First-principles data

diamond cubic Si (Fd-3m), In on Si's site next to Pt on Si's site, charge 0, spin 1/2, about Cs symmetry, nucleus: Si with 4 Si at 2.36 Å, 7.85 Å from the atom with the most spin, mean of 2 alike; PBEsol on HSE06 geometries (remark: the isotropic part lacks core polarization); isotropic ²⁹Si hyperfine coupling a: -12.0 MHz; axial ²⁹Si hyperfine coupling b (A∥ = a + 2b): -2.22 MHz
3C-SiC (F-43m), silicon-on-carbon antisite defect (Si$_{C}$), 3C polytype, charge +1, spin 1/2, about Cs symmetry, nucleus: Si with 3 C at 1.87 to 1.88 Å and 1 Si at 2.16 Å, 2.16 Å from the atom with the most spin; r²SCAN on HSE06 geometries (remark: the isotropic part lacks core polarization); isotropic ²⁹Si hyperfine coupling a: 8.96 MHz; axial ²⁹Si hyperfine coupling b (A∥ = a + 2b): -0.97 MHz